With r2SCAN+rVV10, we obtain for Rb$_{2}$CePuSe$_{4}$ (space group #10) a spacing between the uppermost valence band and the next one of like spin of 0.45 eV and a magnitude of the VBM offset between spin channels of 1.62 eV. Calculations on La$_{6}$RhBr$_{10}$ (space group #2) with r2SCAN+rVV10 yield a spacing between the uppermost valence band and the next one of like spin of 0.09 eV. With DFT-r2SCAN, we obtain for Ca5NbN4F2 (space group Amm2) a spacing between the uppermost valence band and the next one of like spin of 2.13 eV. With r2SCAN+rVV10, we obtain for Cs2IrCl6 (dicesium hexachloroiridate) (space group Fm-3m, No. 225) a spacing between the uppermost valence band and the next one of like spin of 0.11 eV. With DFT-r2SCAN, we obtain for Li$_{2}$V$_{2}$SeS$_{3}$ (space group #156) a spacing between the uppermost valence band and the next one of like spin of 0.10 eV. Calculations on Na2BiF6 (space group P42/mnm) with DFT-r2SCAN yield a spacing between the uppermost valence band and the next one of like spin of 0.00 eV. Calculations on Ba$_{5}$TaN$_{4}$F$_{2}$ (space group #38) with DFT-r2SCAN yield a spacing between the uppermost valence band and the next one of like spin of 1.44 eV. With r2SCAN+U+rVV10, we obtain for Rb$_{2}$Cu$_{2}$NiCl$_{6}$ (space group #2) a spacing between the uppermost valence band and the next one of like spin of 0.00 eV.